{"formula": "BaSr3Ir2O8", "sg": "Amm2", "xc": "GGA-PBEsol", "formation energy from the elements [eV per atom]": -2.03}
{"formula": "trigonal SrRuAlO6", "sg": "P312, #149", "case": "Sr(i)[0], periodic cell with 27 atoms", "xc": "r2SCAN+D3(BJ)", "total magnetic moment per cell [μ_B]": 5, "highest spin magnetic moment among all atomic sites [μ_B]": 1.010}
{"formula": "hexagonal Li2Ba2PSb(11-20) slab", "sg": "P-6m2, #187", "case": "7.0 Å slab", "xc": "HSE", "electron affinity χ [eV]": 2.16}
{"formula": "monoclinic La2Ir2Au", "sg": "P2/m, #10", "xc": "HSE", "cell volume per atom [A^3/atom]": 23.6}
{"formula": "Cs2PdI2Cl4", "sg": "I4/mmm", "case": "Sr substituting for Cs, 1 in 8", "xc": "GGA-PBEsol", "ΔE_sub [eV]": -1.68}
{"formula": "KLiZnTe2", "sg": "I-4m2", "xc": "GGA-PBEsol", "calculated band-gap energy [eV]": 1.53}
{"formula": "hexagonal TiPdAl(10-10) slab", "sg": "P6_3/mmc, #194", "case": "11.5 Å slab", "xc": "r²SCAN", "calculated band-gap energy [eV]": 0.00}
{"formula": "B2 IrAl", "case": "Ge(Ir), 1 of 16 replaced", "xc": "BEEF-vdW", "ΔE_sub [eV]": 3.36}